Simulation summary

Within ωB97M-V/SMD//B3LYP-D4, the first transition state in the aqueous oxidation of the Ge-Si bond of Ge(GeH3)(SiH3)(OH)-SiH3 (a cluster model of SiGe) by H2O2 (3 further explicit waters, etchant at 1 mol/L, multistep oxidation; at this point: Si-O forms and 2 H transfers) is found to have a Ge-Si WBO (bond to leaving group) of 0.90, an intrinsic atomic orbital (IAO) charge on the Ge center of 0.27 e and an IAO partial charge of the leaving silicon atom of 0.59 e. the first transition state in the aqueous oxidation of the Ge-Si bond of Ge(SiH3)2(OH)-SiH3 (a cluster model of SiGe) by H2O2 (3 further explicit waters, etchant at 1 mol/L, multistep oxidation; at this point: Si-O forms and 2 H transfers) was studied in ωB97M-V/SMD//B3LYP-D4, where its Ge-Si WBO (bond to leaving group) equals 0.91, its intrinsic atomic orbital (IAO) charge on the Ge center equals 0.23 e and its IAO partial charge of the leaving silicon atom equals 0.58 e. the first transition state in the aqueous oxidation of the Ge-Si bond of Ge(GeH3)2(OH)-SiH3 (a cluster model of SiGe) by peracetic acid (3 further explicit waters, etchant at 1 mol/L, multistep oxidation; at this point: Si-O forms) was studied in ωB97M-V/SMD//B3LYP-D4 (remark: the vibrations don't confirm a saddle), where its Ge-Si WBO (bond to leaving group) equals 0.95, its intrinsic atomic orbital (IAO) charge on the Ge center equals 0.35 e and its IAO partial charge of the leaving silicon atom equals 0.50 e. Within ωB97M-V/SMD//B3LYP-D4, TS2 for aqueous Ge–Si hydrolysis of Ge(SiH3)(OH)2-SiH3 (SiGe cluster model) by H2O (3 further explicit waters, in pure water, associative path; at this point: Ge-Si breaks) is found to have a Ge-Si WBO (bond to leaving group) of 0.17, an intrinsic atomic orbital (IAO) charge on the Ge center of 1.26 e and an IAO partial charge of the leaving silicon atom of -0.26 e. the third transition state in the aqueous oxidation of the Ge-Si bond of Ge(SiH3)(OH)2-SiH3 (a cluster model of SiGe) by H2O2 (6 further explicit waters, etchant at 1 mol/L, multistep oxidation; at this point: Ge-O forms, O-O breaks and 2 H transfers) was studied in ωB97M-V/SMD//B3LYP-D4, where its Ge-Si WBO (bond to leaving group) equals 0.21, its intrinsic atomic orbital (IAO) charge on the Ge center equals 0.54 e, its IAO partial charge of the leaving silicon atom equals 0.90 e and its WBI(Ge–O, forming) equals 0.15. Within ωB97M-V/SMD//B3LYP-D4, the transition state in the aqueous oxidation of the Ge-Si bond of GeH2(SiH3)-SiH3 (a cluster model of SiGe) by HOCl (3 further explicit waters, etchant at 1 mol/L, one-step oxidation; at this point: Ge-O forms, Si-O forms, Ge-Si breaks, O-Cl breaks and H transfer) is found to have a Ge-Si WBO (bond to leaving group) of 0.77, an intrinsic atomic orbital (IAO) charge on the Ge center of 0.01 e, an IAO partial charge of the leaving silicon atom of 0.63 e and a WBI(Ge–O, forming) of 0.11. Within ωB97M-V/SMD//B3LYP-D4, the fourth transition state in the aqueous oxidation of the Ge-Si bond of Ge(OH)3-SiH3 (a cluster model of SiGe) by peracetic acid (3 further explicit waters, etchant at 1 mol/L, multistep oxidation; at this point: Ge-O forms, O-O breaks and H transfer) is found to have a Ge-Si WBO (bond to leaving group) of 0.13, an intrinsic atomic orbital (IAO) charge on the Ge center of 0.97 e, an IAO partial charge of the leaving silicon atom of 0.95 e and a WBI(Ge–O, forming) of 0.23.